First-principles data

Within r²SCAN, the (0001) surface of MgSnO3 (R3c) (remark: may be polar) is found to have a specific surface energy of 1.80 J/m^2.

Within r²SCAN, the (211) surface of ZrVCo (Amm2) is found to have a specific surface energy of 2.40 J/m^2.